Simulation summary

* non-crystalline In–Ga–Zn oxide with [In]:[Ga]:[Zn] = 1:4:1, O atom (neighbours Ga at 1.88 Å (which has 4 O), Ga at 1.95 Å (5 O), Ga at 1.95 Å (4 O); 3.85 Å from the defect) at an O vacancy (charge 0; the missing O was bonded to 2 Ga and 1 Zn; nearest metals Ga at 1.5 Å, Ga at 1.6 Å, Zn at 2.7 Å, Ga at 3.0 Å and Ga at 3.5 Å): r2SCAN with half a core hole (remark: such values missed their lab check; a learned potential made the glass) defect-induced shift of the same atom's O K-edge onset 0.63 eV, O K-edge absorption centroid shift relative to the same atom without the defect 0.01 eV